Computed values

SiGe (F-43m) with S on 3.12% of the Si sites (7.3×10²⁰ cm⁻³), ordered alloy, periodic array of neutral dopants, at the undoped r2SCAN lattice, site symmetry -43m, no spin-orbit coupling / DFT-r2SCAN (remark: not checked against measurements; another form is close in energy, and other methods may prefer it; a negative gap means that bands overlap; its carriers are neither clearly free nor bound) / energy separation of filled and empty bands in the doped crystal at the calculated k-points: -0.068 eV